Calculated properties

Calculations on a neutral vacancy on the Ba sublattice (next to 4 Cu and 8 Ge) in orthorhombic Ba2CuGe3 (Fmmm, no. 69) (periodic cell with 24 atoms) with r2SCAN yield a density of states within about 0.4 eV of the Fermi energy of 0.392 states/eV per atom.
With r2SCAN, we obtain for the (11-20) facet of hexagonal SrPdP (P63/mmc, no. 194) (10.2-Å-thick slab) an electron work function of 3.60 eV.
Calculations on tetragonal Co2Cu2Al (I4/mmm, no. 139) with HSE06 (remark: doubtful: it includes the strain energy of another functional's geometry) yield a formation energy per atom of -0.01 eV per atom.
Calculations on Y3ScAl2N6 (C2/m) with DD-r2SCANH yield a computed Eg of 1.89 eV.